a shorted capacitor of wurtzite AlN (0001) between NbN(110) electrodes, 8 cation planes thick, rock-salt NbN strained to fit the film, abrupt single-domain model, at the interface that the polarization points toward | r2SCAN+rVV10 (remark: not checked against measurements) | distance between the film's outermost cation plane and the first electrode plane 2.19 Å | interface-plane rumpling on the electrode side 0.61 Å | Bader charge per unit area of the electrode half nearer the interface -4.62 e/nm² | average net Bader charge of the outermost N in the film -2.39 e | max. height of film N above the film's terminating cation layer -0.40 Å
a shorted capacitor of wurtzite Al0.75Sc0.25N (0001) between Si-ended NiSi2(111) electrodes, 8 cation planes thick, ordered alloy with zigzag chains of the rarer cation, fluorite-type NiSi2 strained to fit the film, abrupt single-domain model, at the interface that the polarization points toward | r2SCAN+rVV10 (remark: not checked against measurements) | distance between the film's outermost cation plane and the first electrode plane 2.38 Å | interface-plane rumpling on the electrode side 0.02 Å | Bader charge per unit area of the electrode half nearer the interface -4.38 e/nm² | average net Bader charge of the outermost N in the film -2.26 e | max. height of film N above the film's terminating cation layer -0.49 Å
orthorhombic (Pca2_1) Hf0.5Zr0.5O2(111) ferroelectric capacitor with Ru(0001) electrodes at zero bias, 8 cation planes thick, ordered alloy, hcp Ru strained to fit the film, abrupt single-domain model, polarization counted from cubic fluorite, at the interface that the polarization points toward | r2SCAN+rVV10 (remark: not checked against measurements) | distance between the film's outermost cation plane and the first electrode plane 2.80 Å | interface-plane rumpling on the electrode side 0.16 Å | Bader charge per unit area of the electrode half nearer the interface -0.74 e/nm² | average net Bader charge of the outermost O in the film -1.27 e | max. height of film O above the film's terminating cation layer 0.80 Å
a shorted capacitor of wurtzite Al0.67Sc0.33N (0001) between Al(001) electrodes, 8 cation planes thick, ordered alloy with zigzag chains of the rarer cation, fcc Al strained to fit the film, abrupt single-domain model, at the interface that the polarization points toward | r2SCAN+rVV10 (remark: not checked against measurements; an electrode reconstructed) | distance between the film's outermost cation plane and the first electrode plane 2.67 Å | interface-plane rumpling on the electrode side 0.25 Å | Bader charge per unit area of the electrode half nearer the interface -2.75 e/nm² | average net Bader charge of the outermost N in the film -2.23 e | max. height of film N above the film's terminating cation layer -0.51 Å
Pt(001)/P4mm-BaTiO3(001)/Pt(001) junction in short circuit, 25 cation planes thick, ending in TiO2, fcc Pt strained to fit the film, abrupt single-domain model, at the interface that the polarization points away from | r2SCAN+rVV10 (remark: not checked against measurements) | distance between the film's outermost cation plane and the first electrode plane 2.14 Å | interface-plane rumpling on the electrode side 0.00 Å | Bader charge per unit area of the electrode half nearer the interface 0.39 e/nm² | average net Bader charge of the outermost O in the film -1.14 e | max. height of film O above the film's terminating cation layer 0.03 Å
w-Al0.67Sc0.33N(0001) capacitor (Pt(111) electrodes, shorted, V = 0), 8 cation planes thick, ordered alloy with zigzag chains of the rarer cation, fcc Pt strained to fit the film, abrupt single-domain model, at the interface that the polarization points toward | r2SCAN+rVV10 (remark: not checked against measurements) | distance between the film's outermost cation plane and the first electrode plane 2.41 Å | interface-plane rumpling on the electrode side 0.07 Å | Bader charge per unit area of the electrode half nearer the interface -5.29 e/nm² | average net Bader charge of the outermost N in the film -2.18 e | max. height of film N above the film's terminating cation layer -0.46 Å
a shorted capacitor of wurtzite Zn0.67Mg0.33O (0001) between N-ended NbN(111) electrodes, 8 cation planes thick, ordered alloy with zigzag chains of the rarer cation, rock-salt NbN strained to fit the film, abrupt single-domain model, at the interface that the polarization points toward | r2SCAN+rVV10 (remark: not checked against measurements; an electrode reconstructed) | distance between the film's outermost cation plane and the first electrode plane 2.03 Å | interface-plane rumpling on the electrode side 0.02 Å | Bader charge per unit area of the electrode half nearer the interface -2.80 e/nm² | average net Bader charge of the outermost O in the film -1.41 e | max. height of film O above the film's terminating cation layer -0.61 Å
a shorted capacitor of wurtzite AlN (0001) between Pt(111) electrodes, 12 cation planes thick, fcc Pt strained to fit the film, abrupt single-domain model, at the interface that the polarization points away from | r2SCAN+rVV10 (remark: not checked against measurements; an electrode reconstructed) | distance between the film's outermost cation plane and the first electrode plane 2.64 Å | interface-plane rumpling on the electrode side 0.35 Å | Bader charge per unit area of the electrode half nearer the interface 1.25 e/nm² | average net Bader charge of the outermost N in the film -1.94 e | max. height of film N above the film's terminating cation layer 0.53 Å
shorted BaTiO3 FeCAP (P4mm phase, (001) orientation) with SrO-terminated SrRuO3(001) on both sides, 17 cation planes thick, ending in TiO2, at -1% biaxial strain, cubic perovskite SrRuO3 strained to fit the film, abrupt single-domain model, at the interface that the polarization points toward | r2SCAN+rVV10 (remark: not checked against measurements) | distance between the film's outermost cation plane and the first electrode plane 1.88 Å | interface-plane rumpling on the electrode side 0.10 Å | Bader charge per unit area of the electrode half nearer the interface 0.80 e/nm² | average net Bader charge of the outermost O in the film -1.31 e | max. height of film O above the film's terminating cation layer -0.08 Å
ferroelectric orthorhombic (Pca2_1) HfO2 (001) film sandwiched between short-circuited LaO-terminated LaNiO3(001) electrodes, 8 cation planes thick, cubic perovskite LaNiO3 strained to fit the film, abrupt single-domain model, polarization counted from cubic fluorite, at the interface that the polarization points toward | r2SCAN+rVV10 (remark: not checked against measurements; the electrode is strained by up to 6.6%; an electrode reconstructed) | distance between the film's outermost cation plane and the first electrode plane 1.92 Å | interface-plane rumpling on the electrode side 1.39 Å | Bader charge per unit area of the electrode half nearer the interface -1.63 e/nm² | average net Bader charge of the outermost O in the film -1.34 e | max. height of film O above the film's terminating cation layer 0.85 Å
shorted thin-film capacitor of wurtzite-structured Al0.67Sc0.33N(0001) with Ti-terminated TiN(111) as top and bottom electrodes, t = 8 cation layers, cation-ordered alloy (minority species in zigzag chains), TiN (B1) strained to lattice-match the film, abrupt monodomain model, P directed toward this interface | r2SCAN+rVV10 (remark: not checked against measurements; the electrode is strained by up to 5.6%) | distance between the film's outermost cation plane and the first electrode plane 2.60 Å | interface-plane rumpling on the electrode side 0.21 Å | Bader charge per unit area of the electrode half nearer the interface -0.02 e/nm² | average net Bader charge of the outermost N in the film -2.23 e | max. height of film N above the film's terminating cation layer -0.52 Å
orthorhombic (Pca2_1) ZrO2(001) ferroelectric capacitor with Ti(0001) electrodes at zero bias, 8 cation planes thick, hcp Ti strained to fit the film, abrupt single-domain model, polarization counted from cubic fluorite, at the interface that the polarization points away from | r2SCAN+rVV10 (remark: not checked against measurements; the film became distorted at an interface) | distance between the film's outermost cation plane and the first electrode plane 2.75 Å | interface-plane rumpling on the electrode side 0.31 Å | Bader charge per unit area of the electrode half nearer the interface 5.84 e/nm² | average net Bader charge of the outermost O in the film -1.40 e | max. height of film O above the film's terminating cation layer 1.70 Å
a shorted capacitor of wurtzite Al0.75Sc0.25N (0001) between Ni(111) electrodes, 8 cation planes thick, ordered alloy with zigzag chains of the rarer cation, fcc Ni strained to fit the film, abrupt single-domain model, at the interface that the polarization points toward | r2SCAN+rVV10 (remark: not checked against measurements) | distance between the film's outermost cation plane and the first electrode plane 2.27 Å | interface-plane rumpling on the electrode side 0.47 Å | Bader charge per unit area of the electrode half nearer the interface -5.05 e/nm² | mean magnetic moment in the electrode's first plane 0.62 μB | average net Bader charge of the outermost N in the film -2.23 e | max. height of film N above the film's terminating cation layer -0.37 Å
polar Pca2_1 Hf0.5Zr0.5O2(001) slab between two TiN(110) electrodes held at the same potential, 8 cation planes thick, ordered alloy, rock-salt TiN strained to fit the film, abrupt single-domain model, polarization counted from cubic fluorite, at the interface that the polarization points toward | r2SCAN+rVV10 (remark: not checked against measurements; the film reconstructed here) | distance between the film's outermost cation plane and the first electrode plane 2.07 Å | interface-plane rumpling on the electrode side 0.42 Å | Bader charge per unit area of the electrode half nearer the interface 0.36 e/nm² | average net Bader charge of the outermost O in the film -1.35 e | max. height of film O above the film's terminating cation layer 0.85 Å
polar Pca2_1 Hf0.5Zr0.5O2(001) slab between two CoSi2(110) electrodes held at the same potential, 8 cation planes thick, ordered alloy, fluorite-type CoSi2 strained to fit the film, abrupt single-domain model, polarization counted from cubic fluorite, at the interface that the polarization points toward | r2SCAN+rVV10 (remark: not checked against measurements; the film reconstructed here) | distance between the film's outermost cation plane and the first electrode plane 2.42 Å | interface-plane rumpling on the electrode side 0.33 Å | Bader charge per unit area of the electrode half nearer the interface 0.14 e/nm² | average net Bader charge of the outermost O in the film -1.42 e | max. height of film O above the film's terminating cation layer 1.09 Å
a shorted capacitor of tetragonal (P4mm) PbTiO3 (001) between Ni-ended NiAl(001) electrodes, 17 cation planes thick, ending in PbO, CsCl-type NiAl strained to fit the film, abrupt single-domain model, at the interface that the polarization points toward | r2SCAN+rVV10 (remark: not checked against measurements) | distance between the film's outermost cation plane and the first electrode plane 2.41 Å | interface-plane rumpling on the electrode side 0.20 Å | Bader charge per unit area of the electrode half nearer the interface -0.85 e/nm² | average net Bader charge of the outermost O in the film -1.18 e | max. height of film O above the film's terminating cation layer -0.38 Å
short-circuited Mo(110)/ZrO2(001)/Mo(110) capacitor with a monoclinic (P21/c) film, 8 cation planes thick, clamped to the polar phase's lattice, twofold axis a along the polar phase's long axis, bcc Mo strained to fit the film, abrupt single-domain model, at the narrower of its two interfaces | r2SCAN+rVV10 (remark: not checked against measurements) | distance between the film's outermost cation plane and the first electrode plane 2.74 Å | interface-plane rumpling on the electrode side 0.52 Å | Bader charge per unit area of the electrode half nearer the interface 1.62 e/nm² | average net Bader charge of the outermost O in the film -1.28 e | max. height of film O above the film's terminating cation layer 1.31 Å
shorted capacitor of wurtzite Al0.67Sc0.33N (0001) on Pt(111) and under Ti-ended TiN(111), 8 cation planes thick, ordered alloy with zigzag chains of the rarer cation, fcc Pt and rock-salt TiN strained to fit the film, abrupt single-domain model, polarized toward the top interface, at the interface that the polarization points away from | r2SCAN+rVV10 (remark: not checked against measurements; the top electrode is strained by up to 5.6%) | distance between the film's outermost cation plane and the first electrode plane 2.57 Å | interface-plane rumpling on the electrode side 0.40 Å | Bader charge per unit area of the electrode half nearer the interface 0.60 e/nm² | average net Bader charge of the outermost N in the film -1.83 e | max. height of film N above the film's terminating cation layer 0.49 Å
orthorhombic (Pca2_1) Hf0.5Zr0.5O2(001) ferroelectric capacitor with W(110) electrodes at zero bias, 8 cation planes thick, ordered alloy, bcc W strained to fit the film, abrupt single-domain model, polarization counted from cubic fluorite, with 1/6 O added for each outermost cation at its top interface, polarized away from the top interface, at the interface that the polarization points toward | r2SCAN+rVV10 (remark: not checked against measurements) | distance between the film's outermost cation plane and the first electrode plane 2.55 Å | interface-plane rumpling on the electrode side 0.33 Å | Bader charge per unit area of the electrode half nearer the interface -0.06 e/nm² | average net Bader charge of the outermost O in the film -1.26 e | max. height of film O above the film's terminating cation layer 0.89 Å
a shorted capacitor of polar (Pca21) ZrO2 (111) between N-ended MoN(0001) electrodes, 6 cation planes thick, NiAs-type MoN strained to fit the film, abrupt single-domain model, polarization counted from cubic fluorite, at the interface that the polarization points away from | r2SCAN+rVV10 (remark: not checked against measurements; an electrode reconstructed; the film became distorted at an interface) | distance between the film's outermost cation plane and the first electrode plane 2.48 Å | interface-plane rumpling on the electrode side 0.15 Å | Bader charge per unit area of the electrode half nearer the interface -1.85 e/nm² | average net Bader charge of the outermost O in the film -1.05 e | max. height of film O above the film's terminating cation layer 1.18 Å
orthorhombic (Pca2_1) Hf0.5Zr0.5O2(001) ferroelectric capacitor with Mo(110) electrodes at zero bias, 8 cation planes thick, ordered alloy, bcc Mo strained to fit the film, abrupt single-domain model, polarization counted from cubic fluorite, with 1 O removed for each outermost cation at its top interface, polarized away from the top interface, at the interface that the polarization points away from | r2SCAN+rVV10 (remark: not checked against measurements) | distance between the film's outermost cation plane and the first electrode plane 2.60 Å | interface-plane rumpling on the electrode side 0.13 Å | Bader charge per unit area of the electrode half nearer the interface -3.62 e/nm²
MFM capacitor of tetragonal (P4mm) KNbO3 (001) with its Ru-terminated RuAl(001) top and bottom electrodes shorted, 17 cation planes thick, ending in NbO2, CsCl-type RuAl strained to fit the film, abrupt single-domain model, at the interface that the polarization points away from | r2SCAN+rVV10 (remark: not checked against measurements; the electrode is strained by up to 5.8%) | distance between the film's outermost cation plane and the first electrode plane 2.10 Å | interface-plane rumpling on the electrode side 0.00 Å | Bader charge per unit area of the electrode half nearer the interface 0.70 e/nm² | average net Bader charge of the outermost O in the film -1.17 e | max. height of film O above the film's terminating cation layer 0.02 Å
shorted thin-film capacitor of wurtzite-structured GaN(0001) with Nb-terminated NbN(111) as top and bottom electrodes, 8 cation planes thick, rock-salt NbN strained to fit the film, single domain, at the interface that the polarization points away from | r2SCAN+rVV10 (remark: not checked against measurements; an interface reacted) | distance between the film's outermost cation plane and the first electrode plane 2.75 Å | interface-plane rumpling on the electrode side 0.00 Å | Bader charge per unit area of the electrode half nearer the interface 5.17 e/nm² | average net Bader charge of the outermost N in the film -1.63 e | max. height of film N above the film's terminating cation layer 0.62 Å
shorted PbTiO3 FeCAP (P4mm phase, (001) orientation) with SrO-terminated SrMoO3(001) on both sides, 17 cation planes thick, ending in TiO2, cubic perovskite SrMoO3 strained to fit the film, abrupt single-domain model, at the interface that the polarization points toward | r2SCAN+rVV10 (remark: not checked against measurements) | distance between the film's outermost cation plane and the first electrode plane 1.91 Å | interface-plane rumpling on the electrode side 0.03 Å | Bader charge per unit area of the electrode half nearer the interface 1.03 e/nm² | average net Bader charge of the outermost O in the film -1.31 e | max. height of film O above the film's terminating cation layer -0.06 Å
WZ AlN(0001) between (0001)-oriented ruthenium plates with no voltage across them, 6 cation planes thick, hcp Ru strained to fit the film, abrupt single-domain model, at the interface that the polarization points away from | r2SCAN+rVV10 (remark: not checked against measurements) | distance between the film's outermost cation plane and the first electrode plane 2.64 Å | interface-plane rumpling on the electrode side 0.05 Å | Bader charge per unit area of the electrode half nearer the interface 2.91 e/nm² | average net Bader charge of the outermost N in the film -2.08 e | max. height of film N above the film's terminating cation layer 0.58 Å
shorted metal-ferroelectric-metal structure of Pca2_1 HfO2(001) with Ti-terminated TiN(111) as top and bottom electrodes, 6 cation planes thick, rock-salt TiN strained to fit the film, abrupt single-domain model, polarization counted from cubic fluorite, at the interface that the polarization points away from | r2SCAN+rVV10 (remark: not checked against measurements) | distance between the film's outermost cation plane and the first electrode plane 2.77 Å | interface-plane rumpling on the electrode side 0.15 Å | Bader charge per unit area of the electrode half nearer the interface 6.32 e/nm² | average net Bader charge of the outermost O in the film -1.40 e | max. height of film O above the film's terminating cation layer 1.67 Å
WZ Al0.86Sc0.14N(0001) between (0001)-oriented ruthenium plates with no voltage across them, 8 cation planes thick, ordered alloy with zigzag chains of the rarer cation, hcp Ru strained to fit the film, abrupt single-domain model, at the interface that the polarization points away from | r2SCAN+rVV10 (remark: not checked against measurements) | distance between the film's outermost cation plane and the first electrode plane 2.57 Å | interface-plane rumpling on the electrode side 0.13 Å | Bader charge per unit area of the electrode half nearer the interface 2.57 e/nm² | average net Bader charge of the outermost N in the film -2.01 e | max. height of film N above the film's terminating cation layer 0.79 Å
a shorted capacitor of polar (Pca21) Hf0.5Zr0.5O2 (001) between W-ended WN(0001) electrodes, 8 cation planes thick, ordered alloy, NiAs-type WN strained to fit the film, abrupt single-domain model, polarization counted from cubic fluorite, at the interface that the polarization points away from | r2SCAN+rVV10 (remark: not checked against measurements; the electrode is strained by up to 7.2%) | distance between the film's outermost cation plane and the first electrode plane 2.90 Å | interface-plane rumpling on the electrode side 0.16 Å | Bader charge per unit area of the electrode half nearer the interface 2.53 e/nm² | average net Bader charge of the outermost O in the film -1.24 e | max. height of film O above the film's terminating cation layer 1.22 Å
shorted capacitor of polar (Pca21) Hf0.5Zr0.5O2 (001) on Ti-ended TiN(111) and under W(110), 8 cation planes thick, ordered alloy, rock-salt TiN and bcc W strained to fit the film, abrupt single-domain model, polarization counted from cubic fluorite, polarized away from the top interface, at the interface that the polarization points away from | r2SCAN+rVV10 (remark: not checked against measurements; the film became distorted at an interface) | distance between the film's outermost cation plane and the first electrode plane 2.76 Å | interface-plane rumpling on the electrode side 0.22 Å | Bader charge per unit area of the electrode half nearer the interface 2.92 e/nm² | average net Bader charge of the outermost O in the film -1.26 e | max. height of film O above the film's terminating cation layer 1.44 Å
a shorted capacitor of tetragonal (P4mm) BaTiO3 (001) between Ir(001) electrodes, 17 cation planes thick, ending in BaO, fcc Ir strained to fit the film, abrupt single-domain model, at the interface that the polarization points away from | r2SCAN+rVV10 (remark: not checked against measurements) | distance between the film's outermost cation plane and the first electrode plane 2.71 Å | interface-plane rumpling on the electrode side 0.27 Å | Bader charge per unit area of the electrode half nearer the interface 0.36 e/nm² | average net Bader charge of the outermost O in the film -1.18 e | max. height of film O above the film's terminating cation layer 0.52 Å
shorted thin-film capacitor of wurtzite-structured GaN(0001) with N-terminated TaN(111) as top and bottom electrodes, 8 cation planes thick, rock-salt TaN strained to fit the film, abrupt single-domain model, at the interface that the polarization points toward | r2SCAN+rVV10 (remark: not checked against measurements; an electrode reconstructed) | distance between the film's outermost cation plane and the first electrode plane 1.94 Å | interface-plane rumpling on the electrode side 0.00 Å | Bader charge per unit area of the electrode half nearer the interface -3.33 e/nm² | average net Bader charge of the outermost N in the film -1.61 e | max. height of film N above the film's terminating cation layer -0.62 Å
MFM capacitor of tetragonal (P4mm) BaTiO3 (001) with its Ni-terminated NiAl(001) top and bottom electrodes shorted, 17 cation planes thick, ending in TiO2, CsCl-type NiAl strained to fit the film, abrupt single-domain model, at the interface that the polarization points away from | r2SCAN+rVV10 (remark: not checked against measurements) | distance between the film's outermost cation plane and the first electrode plane 2.00 Å | interface-plane rumpling on the electrode side 0.00 Å | Bader charge per unit area of the electrode half nearer the interface 1.56 e/nm² | average net Bader charge of the outermost O in the film -1.22 e | max. height of film O above the film's terminating cation layer 0.11 Å